DFT results

wurtzite AlN (P63mc), Sc on Al's site next to interstitial N, charge +1, spin 1, about Cs symmetry, nucleus: N with 1 N at 1.26 Å, 1 Al at 1.83 Å and 1 Sc at 2.14 Å, part of the defect and with the most spin; HSE06; ¹⁴N isotropic hyperfine coupling constant: 12.8 MHz; nitrogen-14 anisotropic hyperfine parameter (A∥ − a)/2: -13.0 MHz; C_Q(¹⁴N): -0.93 MHz; electric field gradient asymmetry parameter: 0.28; Voronoi atomic spin population ρ: 0.918 electrons; s-orbital spin population in the atom's PAW sphere: 0.020 electrons